Simulation summary

[HSE06 on r2SCAN geometries] non-crystalline In–Ga–Zn oxide with [In]:[Ga]:[Zn] = 2:1:1, O atom (bonded to 2 In, 1 Ga and 1 Zn at 1.89 to 2.23 Å), pristine, quenched model 8 (remark: such values missed their lab check; a learned potential made the glass): ¹⁷O quadrupolar coupling constant C_Q = 2.50 MHz
[HSE06 on r2SCAN geometries] amorphous Ga-Zn oxide (Ga:Zn = 5:1), O atom (bonded to 3 Ga; 3.04 Å from the defect) at interstitial H (charge -1; as a hydroxyl; nearest metals Ga at 2.3 Å, Ga at 2.6 Å, Ga at 2.7 Å, Zn at 3.0 Å and Ga at 3.2 Å) (remark: such values missed their lab check; a learned potential made the glass; metals trap two of the electrons; includes a lasting rearrangement of the glass; the sign means little, as η is near 1): ¹⁷O quadrupolar coupling constant C_Q = 4.13 MHz